Simulation summary

NaInCl3 (P21, No. 4)
functional: r2SCAN meta-GGA
E_form: -1.58 eV per atom

Co3(BO3)2 kotoite
functional: r2SCAN meta-GGA
E_form: -1.78 eV per atom

Mg2Ga2Te5 (P-3m1)
functional: rev-vdW-DF2
E_form: -0.53 eV per atom

Zr5CrSb2 (I4/mcm, No. 140)
functional: r2SCAN meta-GGA
E_form: -0.53 eV per atom

BaSeO4 (Pnma, No. 62)
functional: r2SCAN+rVV10
E_form: -1.93 eV per atom
experimental value: formation enthalpy -280 kcal/mol (298 K)

Li2CuSn2 (I41/amd, No. 141)
functional: r2SCAN+rVV10
E_form: -0.33 eV per atom

Ti4Rh7Si6 (Im-3m, No. 229)
functional: r2SCAN meta-GGA
E_form: -0.93 eV per atom

FeCoSi (Pnma, No. 62)
functional: r2SCAN meta-GGA
E_form: -0.26 eV per atom

MgVO3 (Cmcm)
functional: r2SCAN meta-GGA
E_form: -2.83 eV per atom

In2Sn3Bi2 (Pnnm, No. 58)
functional: r2SCAN+rVV10
E_form: 0.12 eV per atom

Sc3Zn3N (Fd-3m, No. 227)
functional: r2SCAN meta-GGA
E_form: -0.92 eV per atom

Sc2S (R-3m, No. 166)
functional: r2SCAN meta-GGA
E_form: -1.37 eV per atom